DFT results

Al$_{3}$GaN$_{4}$ in Pm$\bar{3}$m
functional: DFT (PBE)
remark: doubtful: it includes the strain energy of another functional's geometry
energy of mixing from AlN and GaN in the Fm-3m structure: 30.49 meV/atom

AlGaN$_{2}$ in P4/mmm
functional: DFT-LDA
remark: doubtful: it includes the strain energy of another functional's geometry
energy of mixing from AlN and GaN in the Fm-3m structure: 36.31 meV/atom